DFT results

r2SCAN on HSE06 geometries predicts that a H interstitial in baddeleyite (zirconium(IV) oxide) (charge 0, spin 1/2, about C1 symmetry, nucleus: Zr with 7 O at 2.13 to 2.26 Å and 1 H at 2.36 Å, with the most spin) (remark: hardly checked against measurements for such a metal; this charge is never the stable one; much of the isotropic part may be the PAW potential's error; the isotropic part is numerically unsure by about 3 MHz; the orbital term is left out, and may be large; the isotropic part lacks core polarization; in a test radical the isotropic part was over 25% off the all-electron value) has an a$_{iso}$(⁹¹Zr) of 47.5 MHz.